When a neutral Ge monovacancy (V_Ge) (site 1 of 3) in Sn₇Ge₃Si₄ [P1] (42-atom host supercell, chemical potentials taken from the elemental phases) is calculated with HSE06 hybrid DFT (remark: doubtful: it includes the strain energy of another functional's geometry), the defect formation energy is 2.6 eV.
We ran DD-RSH-CAM on an In atom occupying a Sr lattice site (In_Sr) in tausonite (strontium titanate) (substituted fraction x = 1/8) and found that its calculated gap between filled and empty levels is 1.606 eV, its net spin moment of the cell is 1 μB and its largest spin moment on one atom is 0.573 μB.
We ran HSE06 hybrid DFT on a (110)-oriented surface of MgZr₂Pt [P4mm] (slab thickness = 11.7 Å) and found that its work function is 3.9 eV.
When NaAgTeI₆ [R3] is calculated with PET-OMat-S+D3(BJ) (machine-learned potential), the shear modulus (Hill average) is 7.38 GPa, the Young's modulus (Hill average) is 18.96 GPa, the highest zone-centre vibration of the computed cell is 165.2 cm⁻¹, the energy of mixing from Ag2TeI6 and Na2TeI6 in the R-3 structure is 2.929 meV/atom and the Poisson's ratio (Hill average) is 0.285.
When Mg₂ScSn₃ [Cmmm] is calculated with r2SCAN meta-GGA, the energy of formation is -0.3 eV/atom.
We ran r2SCAN meta-GGA on a neutral C monovacancy (V_C) (next to 3 Hf and 3 Zr) in HfZr₂C₂N [P3m1] (24-site supercell) and found that its mean outward shift of the defect site's first shell of neighbours is 0.073 Å and its largest shift of a host atom is 0.083 Å.
We ran GGA-PBEsol on In₄GaAs₂Sb₃ [Imm2] and found that its lowest optical phonon at the zone centre (negative if imaginary) is 31.66 cm⁻¹.
When a Hg atom occupying a Zn lattice site (Hg_Zn) in Mg₅Zn [R32] (substituted fraction x = 1/8) is calculated with GGA-PBEsol, the substitution energy is -0.7 eV.